1. Zn3BeS4 (R3m), at 300 K: r2SCAN a-axis lattice thermal conductivity 19 W m⁻¹ K⁻¹, b-axis lattice thermal conductivity 19 W m⁻¹ K⁻¹, c-axis phonon thermal conductivity kph 17 W m⁻¹ K⁻¹